NbRu2Al [P4/mmm]
functional: SCAN
DOS within ~0.2 eV of EF: 0.287 states/eV per atom
average Fermi velocity: 4.591 10⁵ m/s

L21 TiPd2Al
functional: LDA
DOS within ~0.2 eV of EF: 0.842 states/eV per atom
average Fermi velocity: 3.003 10⁵ m/s

B2 AuLu [Pm-3m]
functional: WC+SOC
DOS within ~0.2 eV of EF: 0.483 states/eV per atom
average Fermi velocity: 6.909 10⁵ m/s

rhombohedral ordered Zr0.5Ti0.5N [R-3m, #166]
functional: GGA-PBEsol
DOS within ~0.2 eV of EF: 0.388 states/eV per atom
average Fermi velocity: 6.861 10⁵ m/s

rock-salt LaSe
functional: LDA
DOS within ~0.2 eV of EF: 0.589 states/eV per atom
average Fermi velocity: 6.892 10⁵ m/s
directionally averaged bare plasma frequency: 5.595 eV
bulk resistivity × MFP, directional mean: 11.59 10⁻¹⁶ Ω m²

TaMo [Pm-3m]
functional: PBEsol+SOC
DOS within ~0.2 eV of EF: 0.560 states/eV per atom

Heusler LiPd2Ge [Fm-3m, #225], -1% uniaxial strain along [001]
functional: PBE+SOC
DOS within ~0.2 eV of EF: 0.430 states/eV per atom
average Fermi velocity: 7.347 10⁵ m/s

AlMo [Cmmm]
functional: GGA-PBE
DOS within ~0.2 eV of EF: 0.579 states/eV per atom
average Fermi velocity: 6.029 10⁵ m/s

LiPd [P-6m2]
functional: GGA-PBEsol
DOS within ~0.2 eV of EF: 0.324 states/eV per atom
average Fermi velocity: 7.491 10⁵ m/s
Hill-averaged shear modulus GH: 38.76 GPa
E_VRH: 102.1 GPa
C11: 189.0 GPa
C12: 91.91 GPa

NaCl-type LaP, -0.75% uniaxial strain along [001]
functional: PBE+D3
DOS within ~0.2 eV of EF: 0.096 states/eV per atom
total energy per atom referenced to zero strain: 0.838 meV/atom
longitudinal stress in uniaxial tension (+) or compression (−): -1.294 GPa

hexagonal close-packed Re, -2.4% biaxial strain in the (0001) plane
functional: GGA-PBEsol
DOS within ~0.2 eV of EF: 0.729 states/eV per atom
average Fermi velocity: 5.946 10⁵ m/s
directionally averaged bare plasma frequency: 8.374 eV
ħω_p,ab: 7.685 eV
unscreened plasma frequency along c: 9.605 eV
bulk resistivity × MFP, directional mean: 5.405 10⁻¹⁶ Ω m²

TaSb2 [C2/m], on the lattice of TaAs2
functional: GGA-PBEsol
DOS within ~0.2 eV of EF: 0.141 states/eV per atom

Ti3Ta3Al2 [R32], on the lattice of Ti3W3Al2
functional: GGA-PBE
DOS within ~0.2 eV of EF: 1.281 states/eV per atom

A15 Nb3Sn [Pm-3n, #223], +1% biaxial strain in the (001) plane
functional: r²SCAN
DOS within ~0.2 eV of EF: 1.212 states/eV per atom
average in-plane normal stress (+ tensile, − compressive): 1.632 GPa

hexagonal Zr2CN [P-6m2, #187]
functional: LDA
DOS within ~0.2 eV of EF: 0.228 states/eV per atom

CsCl-type TiAl, on the lattice of TiMo
functional: GGA-PBEsol
DOS within ~0.2 eV of EF: 1.115 states/eV per atom
average Fermi velocity: 2.782 10⁵ m/s
C11: 97.96 GPa
C12: 149.6 GPa
C44: 82.74 GPa
directionally averaged bare plasma frequency: 4.389 eV